Calculated properties

| compound | symmetry | system | functional | remark | result | measured |
|---|---|---|---|---|---|---|
| Pb3SnO6 | R-3 | - | HSE06 | - | lattice constant a 5.904 Å; lattice constant c 14.19 Å; crystallographic density D_x 9.721 g/cm³; average nearest-neighbor distance ⟨d_NN⟩ 2.176 Å; shortest nearest-neighbor distance 2.068 Å | - |
| RhAg3Zn4 | P4/mmm | - | PBEsol | - | lowest Γ-point phonon frequency excluding acoustic modes (imaginary reported as negative) 64.38 cm-1 | - |
| Bi2 Pd5 | P-1 | point defect Va_Pd^× (site 2 of 4), Bi-rich case, periodic cell with 28 atoms | r2SCAN | - | formation energy E_f 0.02 eV | - |
| delafossite YCuO2 | R-3m | point defect Bi_Cu, 1 in every 13 substituted | MGGAC | - | total spin moment m_s of the cell 2.01 μ_B; largest atomic spin magnetic moment 0.605 μ_B | - |
| Ag1 Cl6 Fr2 In1 | Fm-3m | point defect Va_Fr^×, 40-atom supercell | HSE06 | doubtful | total spin moment m_s of the cell 1 μ_B | - |
| Ge1 Si1 (001) | Fmmm | H-terminated 14.6 Å slab | HSE06 | - | computed lowest direct band-gap energy E_dir 1.154 eV | - |
| As2 Ni5 (110) | Ibam | 10.3 Å thick film | BEEF-vdW | doubtful: it includes the strain energy of another functional's geometry | γ_surf 1.12 J m-2 | - |
| D022 NbPd3 | I4/mmm | point defect Sc_Pd (site 1 of 2), 1 in every 27 substituted | r²SCAN+SOC | - | electronic DOS in a window of about ±0.4 eV centered on the Fermi energy 0.537 states/eV per atom | - |
| Nb3 Pd1 Pt1 Ta3 | R3 | - | r2SCAN | - | electronic DOS in a window of about ±0.4 eV centered on the Fermi energy 0.975 states/eV per atom; ΔH_mix relative to Ta3Nb3Pt2 (R32) and Ta3Nb3Pd2 (R32) -1.657 meV atom⁻¹ | - |
| Cu1 In1 Sc1 (11-20) | P6_3/mmc | 9.0 Å thick film | PET-OMat-S (machine-learned potential) | - | γ_surf 1.27 J m-2 | - |
| Ag2 Ge1 In2 O6 (110) | C2/m | 9.4 Å thick film | HISS | - | computed VBM–CBM gap 2.60 eV | - |
| In1 Sb1 Se3 | P3m1 | 2D slab, 2L | N12-SX | - | computed VBM–CBM gap 0.84 eV | bulk In1 Sb1 Se3 (α, orthorhombic): band gap 1.1 eV |